Computed values

DD-r2SCAN gives Bi on Y's site in cubic Y2O3 (space group Ia-3) (on the Y site with 6 O neighbours at a mean 2.28 Å, net spin 0 μB at charge 0 and 1 μB at charge -1) (remark: one charge is never the lowest (negative U); the host also self-traps holes; such values missed their lab check) a free-to-bound emission linewidth at 0 K (hole capture in charge state -1) of 0.49 eV.
DD-RSH-CAM predicts that interstitial Fe in ZnTe (space group F-43m) (remark: a lower state may be missing; this method missed its lab check) has a highest stable charge q of 2 e.
DD-r2SCAN predicts that substitutional nickel on the boron site in c-boron nitride (net spin 2 μB at charge +1 and 3 μB at charge 0) has an ε(0/1+) − E_v of 0.37 eV and an E_c − ε(0/1+) of 6.31 eV.
rev-vdW-DF2 predicts that the reaction MoO2Br2* → MoOBr2* + O* on Mo(321) precovered with 5.4 Si per nm² (1.11 nm² cell) (remark: this method missed its lab check on clean surfaces' barriers) has an apparent activation energy relative to the gas-phase reactant of -3.71 eV and a change in apparent activation energy relative to the clean surface, both measured from the gas phase of 2.55 eV.
r2SCAN+rVV10 gives pyridine adsorbed on α-quartz SiO2(10-10) with 7.6 vicinal silanols per nm² (coverage 0.76 per nm², intact) an adsorption-induced deformation energy of the surface of 0.32 eV, an adsorbate contribution to the deformation energy of 0.02 eV, an interaction term of the adsorption energy, with adsorbate and surface in their deformed geometries of -1.17 eV and a nonlocal dispersion contribution to the adsorption energy of -0.25 eV.
rev-vdW-DF2 gives Al(CH3CH(CH2)CH3)2(acac) adsorbed on Al/Cu-terminated θ-CuAl2(101) (acac: acetylacetonate) a shortest C-Cu distance (adsorbate C, surface Cu) of 2.08 angstrom, a shortest C-Al distance (adsorbate C, surface Al) of 2.55 angstrom, a shortest O-Al distance (adsorbate O, surface Al) of 1.84 angstrom, a max. Al-C bond length (adsorbate) of 1.99 angstrom, a max. C-C bond length (adsorbate) of 1.54 angstrom and a max. Al-O bond length (adsorbate) of 1.95 angstrom.
all-electron r2SCAN ΔSCF on r2SCAN+rVV10 geometries predicts that a C atom (bonded to 3 H and C) of gaseous acetonitrile (MeCN) (isolated molecule) has a XPS chemical shift of C 1s vs. C bonded to 4 H in CH4(g) of 1.95 eV.
DFT-PBEsol gives a single adsorbed tantalum atom on (0001)-oriented ruthenium strained 1.5% in biaxial tension (remark: not checked against measurements) a surface migration energy by the hopping mechanism, easiest direction of 0.526 eV.
DFT-r2SCAN gives P63mc AlN containing 1.3×10²¹ cm⁻³ of Se_N substitutional defects (2.78% of N sites) (periodic array of neutral dopants, at the undoped r2SCAN lattice, site symmetry m, no spin-orbit coupling) (remark: not checked against measurements) a shift of the lowest majority-spin VBM-derived level upon doping of -0.553 eV, a weight of the valence band maximum (VBM) state in its lowest split level, majority spin of 8 %, a ΔE on doping, 2nd-lowest split VBM level (majority spin) of 0.030 eV and a majority-spin spectral weight carried by the second-lowest level arising from the splitting of the valence band maximum (VBM) of 88 %.
DFT-HSE06 predicts that Ta_Hf near the a-HfO2/a-SiO2 interface (0.1 Å into the amorphous HfO2 from interface 2, at a site bonded to 7 O) (remark: one site in one model; a metastable level; includes a wider rearrangement of the stack; this method missed its lab check) has an E_t − E_v (0/-1), a-SiO2 of 4.43 eV and a trap depth below the conduction band of amorphous SiO2, 0/-1 transition of 3.05 eV.
LAK on r2SCAN geometries gives an O atom (bonded to 3 In and 1 Zn; 3.29 Å from the defect) at an O vacancy (charge 0; the missing O was bonded to 3 In; nearest metals In at 1.8 Å, In at 1.9 Å, In at 2.2 Å, Zn at 3.4 Å and Zn at 3.5 Å) in non-crystalline In-Zn oxide of metal composition In:Zn = 5:1 (remark: such values missed their lab check; a learned potential made the glass; it may ionize in a larger cell; includes a lasting rearrangement of the glass) a nuclear quadrupole coupling constant C_Q of ¹⁷O of -3.09 MHz.
DFT-r2SCAN gives an O atom (bonded to 4 Zn; 3.37 Å from the defect) at interstitial H (charge -1; as H on metal; nearest metals Zn at 1.7 Å, Zn at 1.7 Å, Zn at 2.6 Å, Zn at 2.7 Å and Zn at 2.9 Å) in amorphous In-Zn oxide (In:Zn = 1:2) (remark: such values missed their lab check; a learned potential made the glass; usually not the lowest form at this charge; includes a lasting rearrangement of the glass) a nuclear quadrupole coupling constant C_Q of ¹⁷O of -3.11 MHz and a quadrupolar asymmetry parameter η_Q of 0.65.